{"compound": "α-Al2O3", "space_group": "R-3c", "system": "Cr on Al's site, charge +1, spin 1, about C1 symmetry, nucleus: O with 1 Cr at 1.84 Å and 3 Al at 1.89 to 2.04 Å, 1.84 Å from the atom with the most spin", "method": "r²SCAN on HSE06 geometries", "electric quadrupole interaction constant eQV_zz/h of O-17 [MHz]": -2.59, "spin-up minus spin-down electron count in the atom's Voronoi cell [electrons]": 0.004}